Simulation summary

crystal, space group, system, theory, remark, result
titanium carbide (TiC), "Fm-3m, no. 225", Y incorporated on the Ti sublattice, DFT-r2SCAN, -, Bader charge on Y 1.70 e; local magnetic moment on Y 0 μ_B; V_rel 10.9 Å³; minimum Y-C distance 2.29 Å
Y_W substitutional defect in amorphous W4N, -, site-averaged, DFT-r2SCAN, a learned potential made the glass, Bader charge on the Y atom 1.39 e; atomic volume of Y from Bader analysis 12.9 Å³; magnetic moment of Y 0 μ_B; distance from Y to its nearest neighbor 2.48 Å